Computed values

## double perovskite Sr2CoIrO6 (I4/m, no. 87)
r²SCAN results
density ρ: 7.21 g/cm^3
E_coh: 5.21 eV atom⁻¹
density of states at the Fermi energy: 0.305 per eV per atom

## Pt2CuGa (Fm-3m, no. 225)
r²SCAN results
density ρ: 15.59 g/cm^3
decomposition energy (negative if stable): 53 meV/atom
E_coh: 4.99 eV atom⁻¹
density of states at the Fermi energy: 0.45 per eV per atom

## BaSe·2H2O (P4mm, no. 99)
r²SCAN+rVV10 results
density ρ: 3.91 g/cm^3
decomposition energy (negative if stable): -16 meV/atom
E_coh: 3.91 eV atom⁻¹

## Cs4K3Fe2F11 (I4/mmm, no. 139)
r²SCAN+U results
density ρ: 4.04 g/cm^3
decomposition energy (negative if stable): 28 meV/atom

## orthorhombic La2TiO5
r²SCAN results
density ρ: 5.44 g/cm^3
decomposition energy (negative if stable): -24 meV/atom
E_coh: 7.02 eV atom⁻¹
expt.: density 5500 kg/m³

## CeGdNi4 (F-43m)
r²SCAN results
density ρ: 9.68 g/cm^3
E_coh: 4.75 eV atom⁻¹
density of states at the Fermi energy: 1.07 per eV per atom

## Ni6Fe3Si3O16 (R3m, no. 160)
r²SCAN results
density ρ: 5.31 g/cm^3
decomposition energy (negative if stable): 34 meV/atom
E_coh: 5.48 eV atom⁻¹
density of states at the Fermi energy: 0.31 per eV per atom

## Ag2Fe4Se2S5 (C2, no. 5)
r²SCAN results
density ρ: 4.42 g/cm^3
decomposition energy (negative if stable): 32 meV/atom
E_coh: 3.82 eV atom⁻¹

## Rb2Be2PtSe4 (Cmc21), no spin
r²SCAN+rVV10 results
density ρ: 5.39 g/cm^3
E_coh: 3.92 eV atom⁻¹

## RbKO (P4/nmm, no. 129)
r²SCAN+rVV10 results
density ρ: 3.61 g/cm^3
decomposition energy (negative if stable): 20 meV/atom
E_coh: 2.69 eV atom⁻¹

## Mg5Ni3Zn2 (Cmcm, no. 63)
r²SCAN results
density ρ: 4.53 g/cm^3
decomposition energy (negative if stable): 31 meV/atom
E_coh: 2.71 eV atom⁻¹
density of states at the Fermi energy: 0.42 per eV per atom

## Na3ScI2Br4 (P21/c)
r²SCAN+rVV10 results
density ρ: 3.78 g/cm^3
decomposition energy (negative if stable): 30 meV/atom
E_coh: 3.34 eV atom⁻¹